DFT results

r²SCAN+rVV10 gives amorphous Te0.5Ge0.38In0.12 (remark: a learned potential made the glass; this method failed its lab check; its conductivities tend to be low) a thermal conductivity (Allen-Feldman, 600 K) of 0.165 W m-1 K-1.
r²SCAN+rVV10 predicts that amorphous Al0.66Hf0.24Y0.1O1.62 (remark: a learned potential made the glass; this method failed its lab check; its conductivities tend to be low) has a thermal conductivity (Allen-Feldman, 600 K) of 1.23 W m-1 K-1.